First-principles data

Compound & Symmetry & Theory & Volume [Å³/atom] \\
\hline
WTi3Si4 & Pm & MACE-MPA-0 (machine-learned potential) & 14.4 \\